When Hf2V3Cu (R-3m) is calculated with r2SCAN meta-GGA (remark: doubtful: two programs disagree under PBEsol), the refractive index at a wavelength of 589 nm is 2.679, the imaginary part of the refractive index at 589 nm is 3.829 and the imaginary part of the refractive index at 193 nm is 2.308.

When Au4Cu5Hf (C2/m, no. 12) is calculated with SevenNet-0 (machine-learned potential), the lowest optical phonon frequency at Γ (imaginary shown as negative) is 41.90 cm^-1.

We ran r2SCAN meta-GGA on In5C3N (P6_3mc, no. 186) and found that its cell parameter a is 3.708 Å, its lattice constant c is 25.34 Å, its D_calc is 6.872 g/cm^3, its mean nearest-neighbour distance is 2.197 Å, its shortest In nearest-neighbour distance is 2.137 Å and its first-shell In bond distance (max.) is 2.473 Å.

We ran r2SCAN meta-GGA on PbZrSr2O6 (C2/m, no. 12) and found that its D_calc is 6.612 g/cm^3, its mean nearest-neighbour distance is 2.177 Å, its cell parameter a is 10.14 Å, its b is 5.874 Å, its lattice constant c is 5.899 Å and its cell angle beta (conventional cell) is 125.5 degrees.

When GaW3C2 (P6_3/mmc, no. 194) is calculated with r2SCAN meta-GGA, the bulk modulus is 258 GPa.

We ran LAK on ScSn2TaO6 (P4/mmm) (remark: doubtful) and found that its hole effective mass (harmonic mean over directions) is 0.458 m₀.

We ran HSE06 hybrid DFT on FeAsP (P2/m) and found that its average distance from the Fe site to its 6 nearest neighbors is 2.290 Å.

When ReTa3S6Se2 (Imm2, no. 44) (biaxially strained by +1.5% in the (010) plane) is calculated with r2SCAN meta-GGA, the calculated electronic band gap is 0.00 eV.

When Al4Co4NbTaTi2 (Cm, no. 8) (biaxially strained by -3% in the (001) plane) is calculated with r2SCAN meta-GGA, the electronic DOS in a window of about ±0.4 eV centered on the Fermi energy is 0.539 states/eV per atom, the strain energy is 22.92 meV/atom and the average of the two in-plane principal stresses (tension taken as positive) is -8.798 GPa.

We ran PET-OMat-S (machine-learned potential) on PdPtCo2 (Pmmm, no. 47) and found that its lowest optical phonon frequency at Γ (imaginary shown as negative) is 91.16 cm^-1.

We ran PBEsol+DMFT on Pt2VSnSe8 (P2/m, no. 10) and found that its calculated electronic band gap is 0.00 eV.

When Pb2BaO3 (C2/c, no. 15) (at 2 gigapascals) is calculated with r2SCAN meta-GGA, the median optical transition energy E_med is 5.646 eV.

When PdPt3S8 (R-3m, no. 166) is calculated with BEEF-vdW, the hole effective mass (harmonic mean over directions) is 1.639 m₀.

We ran rVV10 on C7H5NTe5 (P-1, no. 2) and found that its ΔEf is 0.32 eV atom⁻¹.

When α-WB (I4_1/amd, no. 141) is calculated with TM, the electronic DOS in a window of about ±0.2 eV centered on the Fermi energy is 0.296 states/eV per atom.

When CaGeSe2 (Fd-3m) is calculated with HSE06 hybrid DFT, the onset of the high-absorption region (α ≥ 10/μm) is 2.848 eV, the optical reflectivity at a wavelength of 589 nm is 30.67 %, the refractive index at a wavelength of 589 nm is 3.482, the imaginary part of the refractive index at 589 nm is 0.000, the refractive index at a wavelength of 193 nm is 0.776 and the imaginary part of the refractive index at 193 nm is 2.834.